Simulation summary

Calculations on Ag at the Si position in beta-silicon carbide (3C polytype, charge 0, spin 3/2, about Td symmetry, nucleus: Si with 4 C at 1.89 Å, 4.36 Å from the atom with the most spin, mean of 6 alike) with PBEsol on HSE06 geometries yield a site spin magnetisation (Voronoi-cell integration) of 0.001 electrons. With PBEsol+SOC + Landauer transport, we obtain for the H-decorated Σ7(321)/[-111] STGB in fcc-Ir (interstitially segregated, 3.62 solute atoms per square nanometre) (remark: the same calculation in r2SCAN missed its lab check on pure metals' clean boundaries; may not be converged) an excess specific resistance relative to the clean boundary of -0.037 fΩ m², a resistance–area product (RA) of 0.707 fΩ m², a mean electron reflection probability of 57.4 % and a conductance per area from the Landauer formula of 0.8129 ×10¹⁵ S/m². With RPBE//r²SCAN+rVV10, we obtain for the reaction O-Fe(C5H5)* + H2O + H2O → O-Fe(OH)* + CpH + H2O (co-reactant's ligand exchange; following O-H* + FeCp2 → O-Fe(C5H5)* + CpH; the grafted Fe is bonded to one O and one OH of the surface) on α-cristobalite SiO2(101) with 4.9 single silanols per nm² (1.63 nm² cell) (remark: not checked against measurements) an E_coads of both molecules before reaction, negative = bound of -0.60 eV, an energy change on going from the separated reactants to the separated products of 0.10 eV, a reaction energy from separated reactants to adsorbed products, before desorption of -1.06 eV and a combined desorption energy of both gas-phase products of 1.17 eV. With r²SCAN+rVV10, we obtain for Mn at the CSL interface of Mo(110) with two graphene layers (solute coverage of one atom per 1.12 nm², surface unit cells matched 16:22, relative rotation 6.2°, -0.1% and -2.6% strain on graphene) (remark: not checked against measurements; an idealized interface, with no sites tried inside the graphene) a surface segregation energy E_seg^surf relative to substitution in bulk Mo, solute on the Mo fracture surface (negative if bound) of -0.69 eV.